- MgTmSn in I4/mmm, tetragonal: DFT (r2SCAN) cell volume per atom 25.8 Å³/atom
- NiZn6 in Cmcm, orthorhombic, Cd dopant on a Zn site (next to 2 Ni and 7 Zn), 1/24 substitution: r2SCAN-L (remark: doubtful: it includes the strain energy of another functional's geometry) substitution energy 0.19 eV
- PbSnSe2 in R-3m, (11-20) surface, 8.5 Å film: DFT (r2SCAN) calculated direct gap Eg,dir 1.115 eV
- Ru4CuAl5 in P4/m, (101) surface, 11.0 Å film: vdW-DF2 work function Φ 4.51 eV